BaScAuS3 (space group Cmcm), (110) surface, 3.8 Å film
functional: HISS
remark: doubtful: it includes the strain energy of another functional's geometry
E_surf: 0.5 J/m²

Ir2 Rh1 Sc4 (space group R-3m, no. 166), (10-11) face, t_film = 7.6 Å
functional: DFT (r2SCAN)
average nearest-neighbor distance ⟨dNN⟩: 2.620 Å
film thickness t from the outermost nuclear positions: 6.656 Å
shortest interatomic distance: 2.562 Å

In2 S7 Sn3 (space group P2_1/m, no. 11), neutral sulfur-site vacancy (site 6 of 7), 48-site supercell
functional: DFT (r2SCAN)
mean outward displacement of first-shell atoms from the defect site: 0.243 Å
maximum atomic displacement in the host lattice: 0.612 Å

NaNiO6I (space group P312)
functional: PBEsol+DMFT
theoretical band gap: 1.7 eV

Ca3Ni4In4, (001) film, about 8 Å thick (on the ordered crystal's own axes), with Ga for the outermost In
functional: DFT (r2SCAN)
E_vac − EF: 4.2 eV

chalcopyrite zinc silicon diarsenide, substitutional manganese impurity at the zinc site, 1 out of 10
functional: DFT-PBEsol
substitutional energy: 1.1 eV

SrZn2Al5 (space group Immm), Cd substituting for Al (7-fold site), 1 in 20
functional: optB88-vdW
remark: doubtful: it includes the strain energy of another functional's geometry
substitutional energy: 0.1 eV

Al5 Ca1 Rh1 (space group P4/mmm, no. 123), substitutional cadmium impurity at the aluminum site (12-fold site), 1 out of 20
functional: HSEsol
mean density of states in a window of roughly ±0.4 eV centred on EF: 0.308 states/eV per atom

Cu1 La3 Se7 Si1 (space group P6_3, no. 173), substitutional bismuth impurity at the selenium site (site 2 of 3), 1 out of 14
functional: AM05
remark: doubtful: it includes the strain energy of another functional's geometry
substitutional energy: 3.2 eV

Au2 Mg1 Sc1 (space group P6_3/mmc, no. 194)
functional: DFT (r2SCAN)
a-axis length: 4.546 Å
lattice constant c: 8.593 Å
density: 10.00 g cm⁻³
average nearest-neighbor distance ⟨dNN⟩: 2.768 Å
shortest interatomic distance: 2.728 Å

PtCu8 (space group I4/mmm), neutral Cu vacancy (next to 11 Cu and 1 Pt), 27-atom cell, Cu-rich
functional: DFT-PBEsol
ΔEf: 1.4 eV

Al2AsSb (space group Pm)
functional: revTPSS
theoretical maximum gap around the Fermi energy: 0.795 eV
theoretical energy gap between occupied and unoccupied states: 0.795 eV

Fe6 Mn1 Ni2 Pt1 (space group P4mm, no. 99), substitutional cobalt impurity at the iron site (next to 4 Fe and 8 Ni), 16.7% Co doping
functional: v2-sregTM
mean density of states in a window of roughly ±0.4 eV centred on EF: 0.959 states/eV per atom
electron spin polarization in an energy window around EF: -52.98 %
total spin magnetic moment of the cell: 20.56 μ_B
highest spin moment of any atom: 3.274 μ_B

Cd1 Hg6 Te8 Zn1 (space group P1, no. 1)
functional: HSEsol
remark: doubtful: it includes the strain energy of another functional's geometry
energy relative to the composition-weighted average of Hg3ZnTe4 and Hg3CdTe4 in their Pc forms: 0.584 meV/atom

La3 Pt2 Si4 (space group C2/m, no. 12), (110) face, t_film = 7.8 Å
functional: r2SCAN+SOC
theoretical band gap: 0.0 eV

Mg3 Rh1 Sc4 (space group P4/mmm, no. 123)
functional: optB86b-vdW
remark: doubtful: a missing or small moment may come from starting with too little spin, or none
highest spin moment of any atom: 0.000 μ_B

ordered Si1.5Ge0.5C (space group P1, no. 1), substitutional aluminum impurity at the silicon site (site 1 of 6), 1 out of 12
functional: vdW-DF2
mean density of states in a window of roughly ±0.4 eV centred on EF: 0.092 states/eV per atom

In2 O1 Sc4 (space group I4/mmm, no. 139)
functional: r2SCAN+D3(BJ)-ATM
theoretical band gap: 0.0 eV

ScRh3Si7 (space group R-3c), As substituting for Si (8-fold site), 1 in 28
functional: DFT-PBEsol
mean density of states in a window of roughly ±0.4 eV centred on EF: 0.277 states/eV per atom

Hg2 S4 Se1 Zn3 (space group Cm, no. 8), (010) face, t_film = 3.9 Å
functional: DFT-PBEsol
ionization potential: 5.8 eV

ilmenite-type zinc metasilicate (space group R-3, no. 148), substitutional magnesium impurity at the zinc site, 1 out of 14
functional: DD-RSH-CAM
theoretical maximum gap around the Fermi energy: 7.956 eV
theoretical energy gap between occupied and unoccupied states: 7.956 eV

ZnMoO4 (zinc molybdenum oxide) (space group C2/m, no. 12), substitutional chlorine impurity at the oxygen site (site 3 of 5), 1 out of 16
functional: BEEF-vdW
total spin magnetic moment of the cell: 1.003 μ_B
highest spin moment of any atom: 0.768 μ_B

Ba2 Cl2 O2 Zn1 (space group C2/m, no. 12), substitutional antimony impurity at the zinc site, 1 out of 6
functional: hybrid DFT (HSE06)
substitutional energy: 2.5 eV

FrNa2SbS4 (space group I-42m), Sn substituting for Sb, 1 in 4
functional: r2SCAN+rVV10
substitutional energy: 0.6 eV